Simulation summary

1. Ge(100) (2×1) surface with two H per dimer, one on each dimer atom, reaction Ge-H* + InMe3 → Ge-Me* + InHMe2 (ligand's swap with surface hydrogen), surface supercell of 1.28 nm²: HSE06-D3(BJ)//r2SCAN+rVV10 (remark: not checked against measurements) adsorption energy before reaction (negative if bound) -0.69 eV, reaction energy (from the separated reactants to the separated products) -0.12 eV, reaction energy (from the separated reactants to the adsorbed products, before desorption) -0.73 eV, desorption energy of the gaseous product 0.61 eV
2. β-ZrF4(100) bearing one additional ZrF4 unit, ligand transfer F* + SiCl3(CH3) → Cl* + SiFCl2(CH3), which hands Cl to the added Zr atom (originally bonded to 6 F), cell area 1.54 nm²: r2SCAN+rVV10 (remark: not checked against measurements) adsorption energy before reaction (negative if bound) -0.56 eV, reaction energy (from the separated reactants to the separated products) -0.07 eV, reaction energy (from the separated reactants to the adsorbed products, before desorption) -0.82 eV, desorption energy of the gaseous product 0.76 eV, reaction energy (from the separated reactants to the separated products, in the surface's lowest form found) -0.25 eV